First-principles data

Y8CuGe5 (space group I-4, tetragonal) was studied in DFT-r2SCAN, where its yttrium 4d density of states at the Fermi energy per eV per yttrium atom equals 0.56, its copper 3d density of states at the Fermi energy per eV per copper atom equals 0.041, its germanium 4s density of states at the Fermi energy per eV per germanium atom equals 0.011 and its germanium 4p density of states at the Fermi energy per eV per germanium atom equals 0.11.